{"formula": "NbC", "sg": "Fm-3m", "case": "vacancy-mediated migration of Co, Nb-site substitutional–vacancy pair, vacancy also on the Nb site", "xc": "PBEsol on r2SCAN geometries", "magnetic moment of Co at the transition state [μB]": 0.0}
{"formula": "NiAl", "sg": "Pm-3m", "case": "vacancy-mediated migration of Co, Ni-site substitutional–vacancy pair, vacancy also on the Ni site", "xc": "optB86b-vdW on r2SCAN geometries", "magnetic moment of the cobalt atom in the minimum-energy configuration [μB]": 0.0}
{"formula": "TaSi₂", "sg": "P6₂22", "case": "vacancy-mediated migration of Co, Si-site substitutional–vacancy pair, vacancy also on the Si site", "xc": "RPBE on r2SCAN geometries", "magnetic moment of the cobalt atom in the minimum-energy configuration [μB]": 0.51}
{"formula": "V2AlC", "sg": "P63/mmc", "case": "interstitial Co", "xc": "r²SCAN", "Co magnetic moment [μB]": 0.56, "V_rel [Å^3]": 10.5, "closest Co-Al contact [Å]": 2.11, "closest Co-V contact [Å]": 2.68}